Computed values

GGA-PBEsol gives the (010) monoclinic ordered TiSi₀.₅Ge₀.₅ surface (space group #11) (5.4 Å thick layer) a mean nearest-neighbor separation of 2.477 Å, a slab thickness between the outermost nuclei of 4.086 Å and a minimum nearest-neighbour distance of 2.365 Å.
r2SCAN meta-GGA predicts that an isolated sheet of hexagonal MoPI (space group #186) (4-layer stack) has a D(E) averaged from about 0.2 eV below to about 0.2 eV above EF of 0.347 states/eV per atom.